Calculated properties

We ran r2SCAN meta-GGA on LaMg2Pd2Sn2 [R-3m] and found that its interband ε2 at 3 eV is 9.9 and its interband ε2 at 5 eV is 7.6.
When Np2S3 [Pnma] is calculated with r2SCAN meta-GGA, the mean Bader basin volume V_Bader of Np is 20.4 Å3 and the mean Bader basin volume V_Bader of S is 24.8 Å3.
When yttrium bismuth titanium oxide (YBi15Ti12O48) [P1, #1] is calculated with r2SCAN meta-GGA, the volume is 12.8 Å3/atom.
When bismuth molybdenum oxide (Bi6MoO12) [R-3, #148] is calculated with r2SCAN meta-GGA, the stiffness matrix element C11 is 103 GPa, the stiffness matrix element C12 is 46.0 GPa, the stiffness matrix element C13 is 36.3 GPa, the stiffness matrix element C33 is 189 GPa, the stiffness matrix element C44 is 25.7 GPa and the stiffness matrix element C14 is 14.9 GPa.
When sodium palladium sulfide (Na2Pd3S4) [Fddd, #70] is calculated with r²SCAN shifted to the HSE06 gap, the na(589 nm) is 3.38, the refractive index along the b axis at 589 nm is 3.22 and the refractive index n in the crystallographic c direction at λ = 589 nm is 4.31.
We ran r²SCAN+rVV10 on cesium americium sulfide (CsAmS2) [R-3m, #166] and found that its maximum ρλ over the transport axes is 506 ×10⁻¹⁶ Ω m² and its spin polarization of the current is 100 %.
We ran r²SCAN+U on CoMo2Sb2O10 [C2/c] and found that its stiffness matrix element C11 is 78.8 GPa, its stiffness matrix element C12 is 20.8 GPa, its stiffness matrix element C13 is 16.7 GPa, its stiffness matrix element C22 is 85.0 GPa, its stiffness matrix element C23 is 31.5 GPa and its stiffness matrix element C33 is 127 GPa.
When ScZr4 [Imma] is calculated with r2SCAN meta-GGA, the CIELAB lightness is 79, the colour parameter a* is 0.00, the b* is -1 and the colour coordinate C* (CIELAB) is 1.
When Ce2PCl2 [P-3m1, #164] is calculated with r²SCAN+rVV10, the computed E_gap is 0.00 eV.
When CrMoSiO6 [P4_2nm, #102] is calculated with r²SCAN+U shifted to the HSE06 gap, the long-wavelength refractive index is 2.39, the electronic dielectric constant is 5.69, the real part of the complex refractive index at 589 nm is 2.57, the birefringence Δn at long wavelengths is 0.105, the birefringence Δn at 589 nm is 0.064 and the direct absorption onset at α = 1 μm⁻¹ is 2.42 eV.
We ran r2SCAN meta-GGA on NiPu2O8 [C2/m] and found that its formation energy relative to the convex hull is 176 meV per atom, its atomisation energy per atom is 5.10 eV atom⁻¹, its density is 8.32 g/cm3 and its ΔHf (incl. SOC) is -2.102 eV atom⁻¹.
We ran r²SCAN+rVV10 on K2TcI4Cl2 [C2/m, #12] and found that its formation energy relative to the convex hull is 15 meV per atom, its atomisation energy per atom is 3.04 eV atom⁻¹, its density is 4.09 g/cm3 and its ΔHf (incl. SOC) is -1.147 eV atom⁻¹.